DFT results

- α-Al2O3 (space group R-3c), interstitial Ta, charge +1, spin 1, about S6 symmetry, nucleus: Al with 6 O at 1.79 to 2.23 Å, 2.3 Å from the atom with the most spin, mean of 2 alike: PBEsol on HSE06 geometries (remark: the isotropic part lacks core polarization) ²⁷Al isotropic hyperfine coupling constant -23.8 MHz, b(²⁷Al) = (A∥ − A_iso)/2 0.34 MHz